First-principles data

DFT (r2SCAN) run on additional indium atom in the amorphous Ta50C25N25 matrix, relaxed from the largest voids, mean over sites (remark: this method missed its lab check; a learned potential made the glass; some hops don't start from their lowest state; single hops understate the barrier to diffusion) finished: E_m of the easiest single hop = 2.42 eV, saddle-point solution energy of the lowest-barrier hop vs. bulk In = 4.85 eV